Simulation summary

With DD-PBE0 on HSE06 geometries, we obtain for Ga on Si's site next to S on O's site in α-quartz SiO2 (P3221) (charge +2, spin 1/2, about C1 symmetry, nucleus: O with 2 Si at 1.60 to 1.64 Å, 2.99 Å from the atom with the most spin) an isotropic ¹⁷O hyperfine constant A_iso of -9.85 MHz, a ¹⁷O anisotropic HFCC A_aniso (A∥ = A_iso + 2A_aniso) of -1.86 MHz, a ¹⁷O NQCC of -5.83 MHz and a ∫(ρ↑ − ρ↓) dV over the atom's Voronoi cell of 0.012 electrons.
Calculations on a Br atom (bonded to H, and to 2 W of the surface) of intact adsorbed HBr on bare W(110) (coverage 0.88 per nm²) with PBEsol ΔSCF on r²SCAN+rVV10 geometries (remark: its lab check passed, but had no case like this; at best metastable, as a reacted form is lower) yield a Br 3d5/2 core-level binding energy (CLBE, Fermi-level reference, aligned to one measured peak) of 70.99 eV.
Calculations on the reaction Sc(Me-amd)Cp2* → Sc(CH3NC(CH3)NCH2)Cp2* + H* on Al/Sc-terminated Al3Sc(111) precovered with 6.9 CH3 per nm² (2.03 nm² cell, Me-amd: N,N'-dimethylacetamidinate) with rev-vdW-DF2 yield a breaking C-H bond distance at the TS of 1.88 Å, a transition-state imaginary-mode wavenumber with immobile slab atoms, sign dropped of 830 cm⁻¹, a q_ads(TS), net Bader charge of -0.41 e and a ΔE_ZPE‡ for the forward reaction of -0.18 eV.
With DFT-PBEsol, we obtain for 6-atom rhenium cluster on the (0001) surface of titanium (unreacted with the surface) (remark: the same calculation in r2SCAN+rVV10 missed its lab check; a larger cell may hold a lower, longer shape; the program warned about an electronic state; the slab's magnetism may be an artefact) an E(heaped or upright) − E(flat-lying) of 1.16 eV.
With DFT-HSE06, we obtain for the La_Hf-F_O complex in m-HfO2 (charge -1, spin 1/2, on the O site with 3 Hf at a mean 2.08 Å, about C1 symmetry, nucleus: Hf with 7 O at 2.05 to 2.23 Å, 3.54 Å from the atom with the most spin) (remark: hardly checked against measurements for such a metal; this charge is never the stable one; the orbital term is left out, and may be large; the isotropic part lacks core polarization) a hafnium-177 hyperfine interaction tensor eigenvalue closest to zero of 12.4 MHz, a hafnium-177 hyperfine interaction tensor eigenvalue with the middle absolute value of 13.4 MHz and a ¹⁷⁷Hf A-tensor eigenvalue of largest magnitude of 13.6 MHz.
Calculations on gaseous IrBr2 (name: iridium dibromide) with binary-encounter-Bethe (BEB) theory on G0W0 levels//ωB97X-D3(BJ) (remark: not checked against measurements) yield a maximum total electron ionization cross section σ_max of 14.5 Å² and a position of the maximum in the electron ionisation cross-section of 64 eV.
Calculations on an O atom (bonded to 3 Ga; 3.12 Å from the defect) at an O vacancy (charge +2; the missing O was bonded to 3 Ga; nearest metals Ga at 2.1 Å, Ga at 2.2 Å, Ga at 3.0 Å, Ga at 3.1 Å and Ga at 3.3 Å) in amorphous Ga2O3 with DFT-r2SCAN (remark: not checked against measurements; a learned potential made the glass; without the cell's charged background, about 0.2 eV higher per unit of positive charge; with the core hole its sign may differ) yield an O 1s binding energy shift in the initial-state approximation, relative to the O mean in the pristine film of 0.28 eV and an O 1s binding energy shift in the initial-state approximation, relative to the same atom without the defect of 0.14 eV.
With DFT-r2SCAN, we obtain for the rearranged defect that began as N on Os's site in OsSi (Pm-3m) (remark: a host atom left its site as it relaxed; another form has nearly the same energy) a ΔV_rel, 216-site supercell of 0.8 Å^3, a shortest defect–Si distance of 1.83 Å, a displacement of the N defect atom from its original site of 1.05 Å and a Bader net charge of the nitrogen atom forming the defect of -2.10 e.
With DFT-r2SCAN, we obtain for the H_i-P_Te complex in ZnTe (charge 0, C3v symmetry, local vibrational mode: the 6th highest of 7 found about its light atoms, mostly of atoms other than the defect's H and P, 2-fold degenerate, in a phonon gap) (remark: its lab check passed, but had no case like this; the defect has a further local mode, which wasn't calculated) a harmonic vibrational wavenumber of 156 cm⁻¹.
With RPBE//rev-vdW-DF2, we obtain for CH3 at Ni-terminated Ni2Si(100) (δ phase, b < a < c axis convention) precovered by 5.7 Cl per nm² (slab cell with a surface area of 1.05 nm²) (remark: the same calculation in rev-vdW-DF2 missed its lab check on clean surfaces) a chemisorption or physisorption energy (negative if bound) of -1.54 eV and a coverage-induced change in adsorption energy from the clean surface (positive if weaker) of 0.10 eV.
Calculations on the Va_Al-N_O complex in θ-Al2O3 (C2/m) (charge +1, spin 1/2, on the Al site with 4 O at a mean 1.77 Å and the O site with 3 Al at a mean 1.83 Å, about C1 symmetry, nucleus: O with 3 Al at 1.74 to 1.90 Å, 2.63 Å from the atom with the most spin) with DFT-HSE06 yield an isotropic ¹⁷O hyperfine constant A_iso of -8.24 MHz, a ¹⁷O anisotropic HFCC A_aniso (A∥ = A_iso + 2A_aniso) of -3.14 MHz, a ¹⁷O NQCC of 3.15 MHz, an electric field gradient asymmetry parameter of 0.44, a ∫(ρ↑ − ρ↓) dV over the atom's Voronoi cell of 0.016 electrons and an atomic s spin population ρs (PAW sphere) of 0.001 electrons.
With PBEsol + non-self-consistent spin-orbit coupling on rescaled r²SCAN geometries, we obtain for a free-standing 1.41 nm thick (112) film of Al3Hf (I4/mmm) (D022 structure, 6 atomic layers, 300 K, current along [1-10]) (remark: not checked against measurements) a ballistic Landauer conductance per unit width at μ − EF = -0.2 eV of 5.33 G₀/nm, a ballistic Landauer conductance per unit width at μ − EF = -0.1 eV of 5.64 G₀/nm, a ballistic Landauer conductance per unit width at μ − EF = +0.1 eV of 6.01 G₀/nm and a ballistic Landauer conductance per unit width at μ − EF = +0.2 eV of 5.65 G₀/nm.
With DFT-HSE06, we obtain for the Cd_Si defect in zircon-type HfSiO4 a nearest-neighbour Cd–O distance, charge state +2 of 2.00 Å, a displacement of Cd from the lattice site in charge state +2 of 1.68 Å, a nearest-neighbour Cd–O distance, charge state +1 of 1.98 Å, a displacement of Cd from the lattice site in charge state +1 of 1.37 Å, a nearest-neighbour Cd–O distance, charge state -1 of 1.91 Å and a displacement of Cd from the lattice site in charge state -1 of 0.49 Å.
Calculations on the reaction Cl* + H* → HCl(g) (recombinative desorption) at two bonded surface atoms (Ga-Cl and P-H) on (110) surface of GaP, otherwise clean (A_cell = 1.25 nm²) with r²SCAN+rVV10 yield a surface-normal dipole of the simulation cell at the TS minus that of the surface before reaction (positive outwards) of 0.10 e Å and a Δμ⊥ per cell after the step vs. the surface before it (positive outward, any gas product removed) of 0.17 e Å.
Calculations on Hf0.5Zr0.5O2:Sr (Pca2₁, 3.12% cation-site substitution, 1.56% of O sites vacant for charge balance) ((111) film with εxx = εyy = -1% in the film plane, one Zr16Hf15SrO63 SQS supercell, all polar units switched together via the tetragonal phase) with DFT (LDA) (remark: the same calculation in r2SCAN+rVV10 missed its lab check; real films switch at far lower fields) yield an intrinsic switching field from the maximum slope of the energy path, forward of 10.2 MV/cm and a theoretical intrinsic coercivity from the steepest slope of the polarization-reversal path, backward of 7.7 MV/cm.
Calculations on an O atom (neighbours Ga at 1.84 Å (which has 4 O), Zn at 2.02 Å (4 O), In at 2.03 Å (4 O); 3.01 Å from the defect) at an O vacancy (charge 0; the missing O was bonded to 1 In and 2 Zn; nearest metals Zn at 1.7 Å, Zn at 1.7 Å, In at 2.5 Å, Ga at 3.6 Å and Zn at 3.6 Å) in InGaZnO4 (amorphous, quench rate = 270 K/ps) (smeared by 1 eV, energy axis anchored to the peak position measured for ZnO) with LAK with a full core hole on r²SCAN geometries (remark: not checked against measurements; a learned potential made the glass) yield an O K-edge XANES peak height (absolute cross section, peak 1 of 5) of 0.38 Mb, a X-ray absorption cross-section σ at the 2nd of 5 O K-edge peaks of 1.16 Mb, an O K-edge absorption cross section at the 3rd of 5 peaks of 0.62 Mb, a σ_abs at the 4th of 5 O K-edge maxima of 0.57 Mb and a σ_abs at the 5th of 5 O K-edge maxima of 0.47 Mb.
Calculations on tetragonal (P42/nmc) HfO2 with Y on 6.25% of the cation sites and Mo on 3.12% of the cation sites (stress-free, one quasi-random Hf29Y2MoO64 cell) with DFT-HSE06 (remark: not checked against measurements; the tetragonal cell is distorted, and is tetragonal only on average; the cell is held, and may deform if free) yield an average high-frequency dielectric constant ε∞ of 4.45.
Calculations on substitutional P on the W site in freestanding 2H-WS2 monolayer with r²SCAN+rVV10 with spin–orbit coupling (remark: such values missed their lab check) yield a (0/+) thermodynamic transition level above the valence band edge of -0.14 eV, a donor ionization energy (0/+) of 1.85 eV, an ε(+1/0) vs. vacuum of -5.86 eV, an acceptor ionization energy (−/0) of 0.83 eV, a (−/0) thermodynamic transition level below the conduction band edge of 0.88 eV and an ε(0/-1) vs. vacuum of -4.89 eV.
Calculations on In-doped MgZnO2 (Pmc2₁), 6.25% In_Mg, 1.3×10²¹ cm⁻³ (long-range-ordered alloy, regularly spaced neutral dopants, constrained to the pristine r2SCAN cell, no SO coupling) with HSE06 on r²SCAN geometries (remark: not checked against measurements) yield an electron Fermi energy (EF − Ec) with the donors replaced by host atoms and their electrons compensated by jellium of 1.144 eV.
Calculations on a Ge atom (bonded to 3 Ge at 2.48 to 2.50 Å; 0.0 Å from the defect's centre; 0.5 Å into the Ge from the interface) at a Ge dangling bond (backed by three Ge) (charge -1; 0.5 Å into the Ge from the interface) in a stack of GeO2 layer on the (110) surface of germanium with r²SCAN ΔSCF on HSE06 geometries (remark: atoms' shifts narrowly missed their lab check; one small model of the interface) yield an EB(Ge 2p, with defect) − EB(Ge 2p, same atom without defect) of -1.02 eV.
Calculations on gaseous BMe2(Me-amd) (name: (N,N'-dimethylacetamidinato)dimethylborane) with ωB97M-V//ωB97X-D3(BJ) (remark: not checked against measurements; the ion is at best metastable; a dipole-bound anion wouldn't show in this basis) yield an adiabatic electron affinity Eea of -0.72 eV.
With DFT-r2SCAN, we obtain for the Sr_La-Al_La complex in hexagonal La2O3 (charge -1, C1 but nearly Cs symmetry, local vibrational mode: the 2nd highest of 4, mostly of atoms other than the defect's Al) (remark: its lab check passed, but had no case like this) a harmonic vibrational wavenumber of 664 cm⁻¹ and a harmonic vibrational frequency with ¹⁸O substituted for ¹⁶O at an O site 1.80 Å from the defect Al atom of 648 cm⁻¹.
Calculations on m-phase HfO2 (P21/c) containing magnesium at 3.12% and tungsten at 3.12% of all cations (zero pressure, one Hf30MgWO64 SQS) with r²SCAN+rVV10 (remark: not checked against measurements) yield a relative energy with respect to the ferroelectric Pca2_1 phase of -42.8 meV per formula unit.
Calculations on an F atom (in ClF, which has no bond to the surface; bonded to Cl) of reacted ClF3 (split into ClF (with no bond to the surface) and 2 × F (on Si)) on 4H-SiC(0001) slab with one H atom bonded to each top-layer Si atom (θ = 1.02 nm⁻²) with r²SCAN ΔSCF on r²SCAN+rVV10 geometries (remark: not checked against measurements; other products may be lower) yield a ΔBE_i(F 1s) vs. gas-phase ClF3 (F bonded to Cl), mean over 3 such atoms of -1.64 eV.